DFT results

compound  symmetry  system  theory  remark  result
AuAgIn₂  Pmma, No. 51  -  DFT-PBE  -  density of states within about 0.4 eV of the Fermi energy 0.381 states/eV per atom
Ru₄CuNi  P3̄m1, No. 164  m/n superlattice, m = 2, n = 2  revPBE  -  density of states within about 0.4 eV of the Fermi energy 1.180 states/eV per atom
palladium  Fm3̄m, No. 225  -  DFT-PBEsol  doubtful  density of states within about 0.4 eV of the Fermi energy 1.633 states/eV per atom
Y₂PtAuZn₂  P4mm, No. 99  m/n superlattice, m = 1, n = 1  r²SCAN+rVV10  -  density of states within about 0.4 eV of the Fermi energy 0.340 states/eV per atom
CoCuAs2P2  P-1  2 + 2 superlattice  DFT (LDA)  -  density of states within about 0.4 eV of the Fermi energy 0.295 states/eV per atom
WMoP₂As₂  Cm, No. 8  -  rSCAN  -  density of states within about 0.4 eV of the Fermi energy 0.201 states/eV per atom
Mn₆AgZnN₂  P4/mmm, No. 123  -  DFT-PBE  -  density of states within about 0.4 eV of the Fermi energy 0.836 states/eV per atom; spin polarization near the Fermi level -12.98 %; largest local magnetic moment (spin contribution) 3.143 Bohr magnetons
Mg₃In₃Ge₂  Pm, No. 6  -  r²SCAN+D3(BJ)  -  density of states within about 0.4 eV of the Fermi energy 0.342 states/eV per atom